Cd₂HgTe₂Se (Cmc2₁, orthorhombic) was studied in r2SCAN+rVV10, where its net magnetic moment μ equals 0.00 μ_B/atom.